DFT results

BaPd2Sb2 (I4/mmm), (103) surface
functional: r²SCAN+rVV10
electron work function: 3.71 eV

Na1 Pd2 Sr2 (Immm), (112)-oriented surface
functional: r2SCAN meta-GGA
electron work function: 2.75 eV

Cu1 S6 Ta1 Ti2 (R3̄), (21̄1̄6)-oriented surface
functional: r²SCAN+rVV10
electron work function: 4.96 eV

Ce1 Ge1 Rh1 (Pnma), (101)-oriented surface
functional: r2SCAN meta-GGA
electron work function: 2.34 eV

CsCl-type YTl (Pm-3m), (210) surface
functional: DFT (PBE)
electron work function: 3.47 eV

Hf2 Ir1 (I4/mcm), (211)-oriented surface
functional: r2SCAN meta-GGA
electron work function: 4.14 eV

MoSi2-type HfPd₂, (112)-oriented surface
functional: r2SCAN meta-GGA
electron work function: 3.99 eV

MoCoP (Pnma), (112) surface
functional: r2SCAN meta-GGA
electron work function: 4.60 eV